Simulation summary

monoclinic HfO2, Li-for-Hf substitution (Li_Hf), charge -2, spin 1/2, about C1 symmetry, nucleus: Hf with 7 O at 2.04 to 2.22 Å, 2.21 Å from the atom with the most spin
functional: DD-PBE0 on HSE06 geometries
remark: this charge is never the stable one; the isotropic part lacks core polarization
¹⁷⁷Hf Fermi contact hyperfine interaction: -17.3 MHz
dipolar ¹⁷⁷Hf hyperfine coupling constant T (A∥ = a_iso + 2T): -0.73 MHz